Mg$_2$ScMoO$_6$ in C2/m was studied in LDA (remark: doubtful), where its spin polarisation near the Fermi level equals 54.07 % and its highest spin moment of any atom equals 0.647 Bohr magnetons.